rev-vdW-DF2//r2SCAN+rVV10 predicts that Si2Cl6 adsorbed on amorphous SiO2 with 4.1 OH per nm² (1.45 nm² cell) (remark: not checked against measurements; one patch of a glass that a learned potential made; the slab has a lower form) has a molecular adsorption energy (negative if bound) of -0.70 eV.
HSE06 on r2SCAN+rVV10 geometries gives B1-phase GaN with Sc occupying 25% of cation sites (no applied stress, one SQS realization with cell contents Ga36Sc12N48) (remark: not checked against measurements) a highest filled level relative to the wurtzite phase's (aligned at the anions) of 0.56 eV and a lowest empty level relative to the wurtzite phase's (aligned at the anions) of -0.38 eV.
DFT-HSE06 gives the Li_{Zn}-Si_{Ga} complex in IGZO [P2/m] (ordered-cation model, ground-state structure for each q) (remark: the supercell may bias an open shell's anisotropy; not checked against measurements) a slope of the formation energy with tensile biaxial strain in the (001) plane (charge +1, Fermi level at the valence band top) of 194 meV/% and a slope of the formation energy with tensile strain under uniaxial stress along [100] (charge +1, Fermi level at the valence band top) of 26 meV/%.
PBE0-D3(BJ)//ωB97X-D3(BJ) gives the gas-phase dissociative ionization e⁻ + GaMeI2 → GaMeI⁺ + I + 2 e⁻ (remark: not checked against measurements) a thermochemical threshold energy at 0 K of 9.80 eV.
r2SCAN + SOC predicts that Ga2Zr [Cmmm] (crystal structure from r2SCAN, cell edges a, c, b in order of increasing length) has a product ρλ of resistivity and mean free path (constant mean free path, along a) of 14.4 ×10⁻¹⁶ Ω m², a product ρλ of resistivity and mean free path (constant mean free path, along b) of 17.7 ×10⁻¹⁶ Ω m², a product ρλ of resistivity and mean free path (constant mean free path, along c) of 26.6 ×10⁻¹⁶ Ω m² and a product ρλ of resistivity and mean free path (constant mean free path, from the conductivity's mean over directions) of 18.3 ×10⁻¹⁶ Ω m².
B2GP-PLYP-D3(BJ)//ωB97X-D3(BJ) gives gaseous Mg(OH)(OiPr) (name: hydroxo(isopropoxo)magnesium) (remark: not checked against measurements) a vertical ionization energy of 9.52 eV, an adiabatic ionization energy of 8.99 eV, an adiabatic electron affinity of 0.35 eV and an anion vertical detachment energy of 1.15 eV.
HSE06 on r2SCAN geometries predicts that an O atom (bonded to 3 In and 1 Zn at 2.00 to 2.16 Å) in amorphous phase of In-Ga-Zn-O with 5:1:3 cation stoichiometry (defect-free, melt-quenched sample 1) (remark: such values missed their lab check; a learned potential made the glass) has a quadrupole coupling C_Q of ¹⁷O of -1.47 MHz.
PBEsol on HSE06 geometries predicts that the Au_{Si}-B_{Si} complex in silicon-I (charge 0, spin 1, about C1 symmetry, nucleus: Si with 3 Si at 2.34 to 2.38 Å and 1 Au at 2.48 Å, 4.06 Å from the atom with the most spin) (remark: the ground state is unsure) has a net spin on the atom (in its Voronoi cell) of 0.163 electrons.
r2SCAN+rVV10 predicts that the reaction PhCOOH → C7H5O2* + H* (by C-H scission; PhCOOH = benzoic acid) on bare Mo(110) slab (simulation cell cross-section 1.12 nm²) has a C-H distance at the transition state (a bond that the reaction breaks) of 1.70 Å and a lower bound on the transition state's imaginary frequency of 1104 cm-1.
r2SCAN+rVV10 with PBEsol's Born charges and ε∞ gives a rutile TiO2/GeO2 (110) superlattice (2 and 1 cation planes in turn, stress-free, space group Cmmm, the ideal rutile cell's axes a ≤ b, single domain at 0 K and fixed strain) (remark: this method missed its lab check; undoped rutile TiO2 comes out much too soft) a mean static permittivity of 95.0, a static permittivity normal to the layers of 37.8, a static permittivity along a of 55.8, a static permittivity along b of 55.8 and a static permittivity along c of 174.
DFT-PBEsol gives the silver impurity atom on the (111) facet of copper [Fm-3m] (Ag dopant occupying a step-edge Cu lattice site, one dopant per 7.6 Å step length, non-reconstructed (332) vicinal slab, 11.7 Å terraces, close-packed B-step with a triangular microfacet) a height above the unrelaxed step edge of 0.09 Å, an offset from the unrelaxed step edge towards the lower terrace of 0.07 Å and a shortest Ag-Cu distance of 2.59 Å.
scalar-relativistic r2SCAN predicts that an isolated pair of neutral H and Sn atoms (lowest electronic state found, spin-unrestricted) has an expectation value of S² (1.2 Å apart) of 0.76, an expectation value of S² (1.3 Å apart) of 0.76 and an expectation value of S² (1.4 Å apart) of 0.76.
DFT (LDA) predicts that wurtzite GaN doped with 4.17% Y on the cation sites (stress-free, single Ga46Y2N48 special quasirandom structure, collective polarization reversal through the hexagonal-BN-like intermediate) (remark: not checked against measurements) has a switching barrier of 448.0 meV per formula unit and an energy of the reversed state relative to the start, with the dopants left in place of 0.0 meV per formula unit.
rev-vdW-DF2 gives RuCl2(CO)* on Ru(0001) (remark: some starts fell apart, so it may be short-lived) a net Bader charge on the adsorbate of -1.00 e, a work function change on adsorption (one adsorbate per 1.02 nm²) of -0.05 eV and a highest harmonic wavenumber of the adsorbate of 1423 cm-1.
scalar-relativistic LDA predicts that the bromine–zirconium neutral-atom pair in isolation (classical trajectories on the repulsive branch of the lowest potential curve found, at the stated c.m. energy) (remark: not checked against measurements) has a momentum-transfer cross section (at 100 eV) of 4.76 Å², a momentum-transfer cross section (at 300 eV) of 2.92 Å², a momentum-transfer cross section (at 1000 eV) of 1.53 Å² and a momentum-transfer cross section (at 3000 eV) of 0.812 Å².
ωB97M-V//ωB97X-D3(BJ) gives the gas-phase dissociation C3H6 → CH3CHCH + H (parent molecule: propene) (remark: not checked against measurements) a bond dissociation energy at 0 K of 4.74 eV.
r2SCAN + Landauer transport predicts that Mn at the Σ7 (321)[-111] symmetric tilt grain boundary in fcc Rh (substituting for Rh, 3.7 solute atoms per nm²) (remark: this method missed its lab check on pure metals' clean boundaries; what a magnetic solute adds depends strongly on the functional; may not be converged) has a specific resistance of one spin channel alone (spin up) of 1.20 fΩ m² and a specific resistance of one spin channel alone (spin down) of 1.37 fΩ m².
BEEF-vdW on rev-vdW-DF2 geometries predicts that an ordered monolayer of the phosphonic acid C11H25O3P (R-PO(OH)2 → RPO3H* + ½ H2, R = undecyl) on unfunctionalized TiN(100) (molecules packed at 4.48 per nm², 2 to a cell) (remark: this kind of calculation missed its lab check; such changes were mostly too negative) has a change in work function on coating of 0.52 eV.
PBE0-D3(BJ)//ωB97X-D3(BJ) predicts that the gas-phase dissociative electron attachment e⁻ + ZrOF → ZrO⁻ + F (remark: not checked against measurements) has a thermochemical threshold energy at 0 K of 5.14 eV.
r2SCAN-D4//ωB97X-D3(BJ) predicts that the gas-phase dissociative ionization e⁻ + Ti(SiH3)(OMe)3 → Ti(SiH3)(OMe)2 + OCH3⁺ (rearranged) + 2 e⁻ (remark: not checked against measurements) has a thermochemical threshold energy at 0 K of 11.88 eV.
DFT-PBEsol predicts that the Cu_6 cluster on H-terminated 4H-SiC(0001) (one H per top-layer Si atom) (no chemical reaction with the support) (remark: the same calculation in r2SCAN+rVV10 missed its lab check; rests on an intact structure that is metastable against reacting with the surface) has an energy of the heaped or upright form less the flat-lying form of 0.08 eV.
ωB97M-V//r2SCAN+rVV10 predicts that Mo(CO)6 adsorbed on a full inhibitor layer of 1,2,4-triazole (bound by triazole + OH* → C2H2N3* + H2O; 2.7 per nm²) on amorphous Al2O3 with 7.2 OH/nm² (simulation cell cross-section 1.11 nm²) (remark: not checked against measurements; one patch of a glass that a learned potential made; the slab has a lower form) has a molecular adsorption energy (negative if bound) of -0.87 eV.
harmonic transition-state theory on optB88-vdW//rev-vdW-DF2 gives WCl3(a) → WCl2(a) + Cl(a) on the W(110) facet (remark: the same calculation in rev-vdW-DF2 missed its lab check on barriers; the barrier may be far too high, as the path may not begin at the reactant's lowest pose; further bonds break past the saddle) a log10 of the forward rate constant in s⁻¹ (200 °C) of 6.3, a log10 of the forward rate constant in s⁻¹ (300 °C) of 7.5, a log10 of the forward rate constant in s⁻¹ (400 °C) of 8.3 and a log10 of the backward rate constant in s⁻¹ (300 °C, per site at unit coverages) of 0.3.
r2SCAN+rVV10//rev-vdW-DF2 predicts that the surface step AlI2* + CuI* → AlI3* + Cu* on the aluminum-terminated (001) face of θ-CuAl2 (remark: the same calculation in rev-vdW-DF2 missed its lab check; the saddle is only one stage's, and another may be higher; DFT didn't follow the whole path) has an activation barrier from the separately adsorbed reactants of 0.64 eV.